At the DFT (PBEsol) level, ScAlN<sub>2</sub> (space group R-3m, #166) shows a hole mass (harmonic mean over directions) of 0.482 m_e.